r2SCAN run on an O vacancy near the interface of amorphous Al2O3 on amorphous InGaZnO4, 3.1 Å into the amorphous Al2O3 from interface 2, at a site bonded to 3 Al (remark: one site in one model; shallow levels aren't counted; a lower structure may be missing) finished: q for E_VBM ≤ EF ≤ E_CBM in a-InGaZnO4 = 2 e
r2SCAN run on C on O's site near the interface of amorphous SiO2 on amorphous InGaZnO4 (model 2), 4.0 Å into the amorphous InGaZnO4 from interface 1 (remark: one site in one model; shallow levels aren't counted; includes a wider rearrangement of the stack) finished: q for E_VBM ≤ EF ≤ E_CBM in a-InGaZnO4 = 4 e
HISS run on V_O defect in the interface region of a-HfO2 on a-InGaZnO4, 0.9 Å into the amorphous InGaZnO4 from interface 2, at a site bonded to 2 Ga + 1 Hf (remark: one site in one model; shallow levels aren't counted; a nearby site is lower; a lower state of another sort isn't counted; a lower structure may be missing) finished: q for E_VBM ≤ EF ≤ E_CBM in a-InGaZnO4 = 2 e